formula & space group & system & functional & remark & result \\
\hline
Ru$_{2}$Ni$_{3}$Cu$_{2}$ & R$\bar{3}$m, no. 166 & - & AM05 & - & electronic DOS in a window of about ±0.4 eV centered on the Fermi energy 1.220 states/eV per atom; degree of spin polarisation around E$_{F}$ -35.95 %; maximum atom-resolved spin moment 0.642 μB \\
Ag$_{5}$Al$_{7}$ & P2/m, no. 10 & Si on the Al site (Si$_{Al}$) (next to 7 Ag and 5 Al), substituted fraction x = 1/14 & r²SCAN+rVV10 & - & electronic DOS in a window of about ±0.4 eV centered on the Fermi energy 0.303 states/eV per atom \\
PdAu2Zn2 & R-3m & neutral Au vacancy, 35-atom cell & r²SCAN & - & electronic DOS in a window of about ±0.4 eV centered on the Fermi energy 0.243 states/eV per atom \\
La$_{6}$Bi$_{2}$AsTe$_{3}$ & P$\bar{1}$, no. 2 & - & HSE06 & - & electronic DOS in a window of about ±0.4 eV centered on the Fermi energy 0.352 states/eV per atom \\
Nb$_{2}$TaV$_{2}$Al & C2/m, no. 12 & - & HSE06 & - & electronic DOS in a window of about ±0.4 eV centered on the Fermi energy 0.746 states/eV per atom \\
Au$_{4}$AgCu$_{2}$ & Pbam, no. 55 & Pd on the Au site (Pd$_{Au}$) (12-fold site), substituted fraction x = 1/16 & HSE06 & - & electronic DOS in a window of about ±0.4 eV centered on the Fermi energy 0.255 states/eV per atom \\
CaMg$_{5}$Al$_{2}$ & C2/m, no. 12 & - & LDA & - & electronic DOS in a window of about ±0.4 eV centered on the Fermi energy 0.352 states/eV per atom \\
TiFe$_{4}$Au & F$\bar{4}$3m, no. 216 & - & LAK & doubtful & electronic DOS in a window of about ±0.4 eV centered on the Fermi energy 0.631 states/eV per atom; degree of spin polarisation around E$_{F}$ -43.04 %; maximum atom-resolved spin moment 2.729 μB \\